DFT results

* Sr6Ca2ScO9 [P-31m], (2-1-12) surface: r²SCAN WF 2.89 eV
* orthorhombic Ti5Pb3(001) slab [Cmcm, orthorhombic]: r²SCAN WF 3.58 eV
* TiV2C3 [P-3m1], (01-12) surface: r²SCAN WF 4.08 eV
* cubic RhPdAl2(331) slab [Fm-3m, cubic]: r²SCAN WF 4.68 eV